{"formula": "BaCuAgO2", "sg": "C2/c", "xc": "hybrid DFT (HSE06)", "formation energy per atom [eV atom⁻¹]": -1.29}
{"formula": "Al1 In1 P1 Sb1", "sg": "P-4m2, tetragonal", "xc": "SG4", "minimum optical phonon frequency ω_min at the Γ point (imaginary modes negative) [cm⁻¹]": 44.93}
{"formula": "Ag2 Cl6 In1 Na1", "sg": "R3, rhombohedral", "xc": "PET-OMat-S (machine-learned potential)", "formation energy per atom [eV atom⁻¹]": -1.15}
{"formula": "Al2 As1 Ga1 P2", "sg": "Cm, monoclinic", "xc": "hybrid DFT (HSE06)", "calculated lowest direct band-gap energy E_dir [eV]": 2.410, "hole eff. mass (directional harmonic avg.) [m₀]": 0.279}
{"formula": "L21 TaNi2Ga", "xc": "DFT (PBEsol)", "formation energy per atom [eV atom⁻¹]": -0.39}
{"formula": "Na2 Se5", "sg": "C2/m, monoclinic", "xc": "SevenNet-l3i5 (machine-learned potential)", "formation energy per atom [eV atom⁻¹]": -0.48}
{"formula": "potassium tantalate", "sg": "Pm-3m, cubic", "case": "+1.2% uniaxial strain along [001]", "xc": "DFT (LDA)", "average ε∞": 5.522, "orientationally averaged refractive index in the long-wavelength limit": 2.350, "birefringence Δn (ne − no)": 0.010, "measured": "unstrained KTaO3 (Pm-3m): electronic permittivity = 4.592; unstrained KTaO3 (cubic perovskite, Pm-3m): refractive index = 2.24 (at 633 nm, 298 K)"}
{"formula": "FeB", "sg": "P-6m2", "case": "+2.25% biaxial strain in the (11-20) plane, other dimensions held", "xc": "DFT (PBEsol)", "minimum optical phonon frequency ω_min at the Γ point (imaginary modes negative) [cm⁻¹]": 534.9}